DFT results

ScCu4Cd (space group F-43m), +1.2% biaxial strain in the (110) plane by PBEsol (remark: without LO-TO splitting) → highest zone-center phonon 306 cm-1
PtZn2 (space group #164), lattice parameters set to PtAu2 values by HSE06 (remark: without LO-TO splitting) → highest zone-center phonon 136 cm-1